Computed values

Q: What does r²SCAN give for Rh2InSn [I4/mmm, #139]?
A: The minimum Rh–In interatomic distance is 2.80 angstrom and the minimum Rh–Sn interatomic distance is 2.80 angstrom.

Q: What does r²SCAN give for AgGa6Al5 [C2/m, #12]?
A: The minimum Ga–Al interatomic distance is 2.68 angstrom and the minimum Ag–Ga interatomic distance is 2.73 angstrom.

Task: estimate the r2SCAN+rVV10 result for ZrTaS4 [P2/m].
Answer: minimum Ta–S interatomic distance 2.47 angstrom and minimum Zr–S interatomic distance 2.55 angstrom

Task: estimate the r²SCAN result for Ca2RhPdSn4 [Amm2].
Answer: minimum Rh–Sn interatomic distance 2.74 angstrom, minimum Pd–Sn interatomic distance 2.78 angstrom, minimum Ca–Rh interatomic distance 3.02 angstrom and minimum Ca–Pd interatomic distance 3.03 angstrom

Task: estimate the r2SCAN+rVV10 result for Mg5MnSb4 [P3m1, #156].
Answer: minimum Mg–Sb interatomic distance 2.79 angstrom and minimum Mn–Sb interatomic distance 2.79 angstrom

Task: estimate the r²SCAN result for La2Pd2Al [P4/mbm].
Answer: dNN(Pd–Pd) 2.86 angstrom, minimum La–Pd interatomic distance 2.89 angstrom and minimum Pd–Al interatomic distance 3.00 angstrom

Task: estimate the r2SCAN+U result for CrSO4·3H2O [Cc, #9].
Answer: minimum H–O interatomic distance 0.97 angstrom, minimum S–O interatomic distance 1.48 angstrom and minimum Cr–O interatomic distance 2.03 angstrom

Task: estimate the r2SCAN+rVV10 result for Rb3PbCl5 [Pnma, #62].
Answer: minimum Pb–Cl interatomic distance 2.76 angstrom and minimum Rb–Cl interatomic distance 3.19 angstrom

Q: What does r²SCAN give for Pt5Zn2Ga [Pbam, #55]?
A: The minimum Pt–Ga interatomic distance is 2.56 angstrom and the minimum Pt–Zn interatomic distance is 2.65 angstrom.

Task: estimate the r²SCAN result for NaAm(CO3)2 [Pmc2_1, #26].
Answer: minimum C–O interatomic distance 1.28 angstrom, minimum Na–O interatomic distance 2.30 angstrom and minimum Am–O interatomic distance 2.46 angstrom

Task: estimate the r2SCAN+U result for KCuP3O9 [P1, #1].
Answer: minimum P–O interatomic distance 1.48 angstrom, minimum Cu–O interatomic distance 1.95 angstrom and minimum K–O interatomic distance 2.71 angstrom

Q: What does r2SCAN+U+rVV10 give for AgMnBr3 [C2/m, #12]?
A: The minimum Ag–Br interatomic distance is 2.61 angstrom and the minimum Mn–Br interatomic distance is 2.68 angstrom.